Al1 Ga2 Y6(10$\bar{1}$0) (P$\bar{6}$2m) (thickness t = 13.5 Å) was studied in HSE12s (remark: doubtful: it includes the strain energy of another functional's geometry), where its surface energy per unit area equals 0.96 J/m².
Within PBEsol, the neutral point defect F$_\text{i}$ in ordered Mg$_{0.5}$Zn$_{0.5}$O (P2/m) (32 atoms per supercell, pure elements as reference) is found to have a defect formation energy of 2.30 eV.
Within r2SCAN, Bi1 K1 Pb1(10$\bar{1}$0) (P6$_3$mc) (thickness t = 4.0 Å) is found to have an average nearest-neighbor distance ⟨d$_{NN}$⟩ of 3.159 angstrom, a film thickness (nucleus to nucleus) of 4.282 angstrom and a minimum distance between any two atoms of 2.981 angstrom.
Within PBEsol, a (110)-oriented film of Pd2 Sn1 Tb1 (approximately 10 Å thick, with Pb on the outermost Sn sites) is found to have a net spin moment of 1.50 μ_B/atom.
Ge3 La1 Os1(100) (I4mm) (thickness t = 8.8 Å) was studied in r²SCAN+D3(BJ), where its work function Φ equals 4.25 eV.
Within r2SCAN, InAl3AsP3 (Pmm2) is found to have a mean bond length at the P site for 4-fold coordination of 2.430 angstrom.
Ag2 Au1 In1(100) (I4/mmm) (thickness t = 4.1 Å) was studied in PET-OMat-S (machine-learned potential), where its surface energy per unit area equals 0.70 J/m².
Ba2 Ga1 Pt1(11$\bar{2}$0) (R3m) (thickness t = 6.7 Å) was studied in HISS, where its calculated band gap E$_g$ equals 0.00 eV.
The neutral point defect V$_\text{Zr}$ (8-fold site) in Sb3 Zn1 Zr5 (P6$_3$/mcm) (36-atom supercell) was studied in r2SCAN, where its DOS within ~0.4 eV of E$_F$ equals 0.495 states/eV per atom.
The neutral point defect Au$_\text{Pd}$ in Au2 Pd3 Sr1 (P6/mmm) (36 atoms per supercell, pure elements as reference) was studied in r²SCAN+SOC (remark: doubtful: it includes the strain energy of another functional's geometry), where its defect formation energy equals -0.27 eV.
Within HSE06, La1 O3(001) (Cmcm) (thickness t = 4.2 Å) (remark: doubtful: it includes the strain energy of another functional's geometry) is found to have a surface energy per unit area of 0.37 J/m².
Within PBEsol+SOC, the point defect C$_\text{O}$ (next to 3 Al) in calcium titanate-type MgAl$_2$O$_4$ (substituted fraction x = 1/24) is found to have a net spin magnetic moment per cell of 1.999 Bohr magnetons, a largest local magnetic moment (spin contribution) of 0.726 Bohr magnetons and a maximum absolute local orbital moment of 0.000 Bohr magnetons.
Within r2SCAN, LaAgMoWO8 (I-4) is found to have a heat of formation of -2.44 eV per atom.
Within r2SCAN, the point defect Ta$_\text{W}$ in α-W (substituted fraction x = 1/32) is found to have a ΔE$_{sub}$ of -0.55 eV.
The point defect In$_\text{Tl}$ (next to 3 S) in Cl1 S1 Tl3 (C2/m) (substituted fraction x = 1/18) was studied in r²SCAN+rVV10+SOC, where its ΔE$_{sub}$ equals -0.16 eV.
Within r²SCAN+D3(BJ)-ATM, a neutral Ga vacancy in YPt4GaAl2 (R-3m) (32-atom cell, from the pure elements) (remark: doubtful: it includes the strain energy of another functional's geometry) is found to have a defect formation energy of 1.33 eV.